According to r2SCAN with spin–orbit coupling, Ba4As2S (space group I-42d) has an intrinsic carrier concentration at 900 K of 3.5e+16 cm⁻³.
According to HSE06 with spin–orbit coupling, BiAs₂S₄ (space group P1) has an intrinsic carrier concentration at 900 K of 5.5e+16 cm⁻³.
At the r2SCAN with spin–orbit coupling level, ZnMoN2 (space group P63/mmc) (remark: The undoped crystal's own electrons and holes change the coefficient by 10 μV/K or more up to 10¹⁹ per cm³ at 600 K and up to 10¹⁹ at 900 K, and the second set's often at heavier doping and lower temperature too. Those values, of which some even have their sign reversed, hang on the gap, and on giving electrons and holes the same relaxation time. r2SCAN usually makes a gap too narrow. HSE06 gives these bands a gap of 0.98 eV) shows an intrinsic carrier concentration at 300 K of 3.4e+15 cm⁻³, an intrinsic carrier concentration at 600 K of 9.6e+17 cm⁻³ and an intrinsic carrier concentration at 900 K of 8.3e+18 cm⁻³.
At the r2SCAN with spin–orbit coupling level, SrNi₂S₄ (space group P2₁/m) (remark: The undoped crystal's own electrons and holes change the coefficient by 10 μV/K or more up to 10¹⁹ per cm³ at 600 K and up to 10²⁰ at 900 K, and the second set's often at heavier doping and lower temperature too. Those values, of which some even have their sign reversed, hang on the gap, and on giving electrons and holes the same relaxation time. r2SCAN usually makes a gap too narrow) shows an intrinsic carrier concentration at 600 K of 5e+17 cm⁻³ and an intrinsic carrier concentration at 900 K of 8.7e+18 cm⁻³.
According to r2SCAN with spin–orbit coupling, ZnTe (space group F-43m) has an intrinsic carrier concentration at 900 K of 8.7e+14 cm⁻³.
At the HSE06 with spin–orbit coupling level, MgHgSe₂ (space group R3m) shows an intrinsic carrier concentration at 600 K of 7.4e+14 cm⁻³ and an intrinsic carrier concentration at 900 K of 4.1e+16 cm⁻³.
At the r2SCAN with spin–orbit coupling level, Hf2Ni2GaSb (space group I-42d) (remark: The undoped crystal's own electrons and holes change the coefficient by 10 μV/K or more up to 10¹⁹ per cm³ at 600 K and up to 10²⁰ at 900 K, and the second set's often at heavier doping and lower temperature too. Those values, of which some even have their sign reversed, hang on the gap, and on giving electrons and holes the same relaxation time. HSE06 gives these bands a gap of 0.50 eV) shows an intrinsic carrier concentration at 300 K of 1.4e+15 cm⁻³, an intrinsic carrier concentration at 600 K of 9.2e+17 cm⁻³ and an intrinsic carrier concentration at 900 K of 1.1e+19 cm⁻³.
At the HSE06 with spin–orbit coupling level, La2AgP2O (space group C2/m) shows an intrinsic carrier concentration at 300 K of 3.4e+14 cm⁻³, an intrinsic carrier concentration at 600 K of 2.4e+17 cm⁻³ and an intrinsic carrier concentration at 900 K of 2.9e+18 cm⁻³.
According to r2SCAN with spin–orbit coupling, LaYCu₂O₂Te₂ (space group P4mm) has an intrinsic carrier concentration at 900 K of 3.8e+16 cm⁻³.
According to r2SCAN with spin–orbit coupling, KHgAs (space group P6₃/mmc) (remark: The undoped crystal's own electrons and holes change the coefficient by 10 μV/K or more up to 10²⁰ per cm³ at 300 K, up to 10²⁰ at 600 K and up to 10²⁰ at 900 K, and the second set's often at heavier doping and lower temperature too. Those values, of which some even have their sign reversed, hang on the gap, and on giving electrons and holes the same relaxation time. r2SCAN usually makes a gap too narrow. HSE06 gives these bands a gap of 0.18 eV) has an intrinsic carrier concentration at 300 K of 7.3e+18 cm⁻³, an intrinsic carrier concentration at 600 K of 2.4e+19 cm⁻³ and an intrinsic carrier concentration at 900 K of 4.8e+19 cm⁻³.
According to r2SCAN with spin–orbit coupling, BaIn₂P₂ (space group P2₁/m) (remark: The undoped crystal's own electrons and holes change the coefficient by 10 μV/K or more up to 10¹⁹ per cm³ at 900 K, and the second set's often at heavier doping and lower temperature too. Those values hang on the gap, and on giving electrons and holes the same relaxation time. r2SCAN usually makes a gap too narrow. HSE06 gives these bands a gap of 0.96 eV) has an intrinsic carrier concentration at 600 K of 4.6e+16 cm⁻³ and an intrinsic carrier concentration at 900 K of 8.8e+17 cm⁻³.
According to HSE06 with spin–orbit coupling, BaAg2GeSeS3 (space group Cm) has an intrinsic carrier concentration at 900 K of 2.7e+15 cm⁻³.